Calculated properties

Crystal & Symmetry & Theory & Formation energy [eV/atom] \\
\hline
MoAs2S & C2/m & r2SCAN & -0.41 \\
Tl2CrUS4 & P2/m, No. 10 & r2SCAN & -1.07 \\